Formula	Symmetry	System	Method	Nearest-neighbour distance dNN of Ru (neighbour: P), charge -2 [angstrom]	off-centre displacement of the Ru atom at charge -2 [angstrom]
InAl3P4 (indium aluminum phosphide)	P-43m	ruthenium at the indium position, alloy with ordered site occupancies	r²SCAN	2.35	0.00